Calculated properties

According to r²SCAN on r²SCAN+rVV10 geometries, a free-standing (011) slab of antipolar orthorhombic (Pbca) HfO2 with 8 cation layers (indexed on a 10.0 × 5.2 × 5.0 Å cell, with 3 H2O taken up on each face per 72 Å² cell) (remark: not checked against measurements) has a relative energy (references: bulk monoclinic P21/c and free H2O, 0 K) of 196.4 meV per cation and a polymorph energy of the bulk from which the slab was cut, measured from the monoclinic (P21/c) bulk of 44.1 meV per cation. At the one-shot HSE06 on r²SCAN+rVV10 orbitals and geometries level, a freestanding (001)-oriented monoclinic ZrO2 (P21/c) thin film with a thickness of 8 cation layers (with 2 H2O taken up on each face per 27 Å² cell) (remark: not checked against measurements) shows a relative energy (references: bulk monoclinic P21/c and free H2O, 0 K) of 5.2 meV per cation.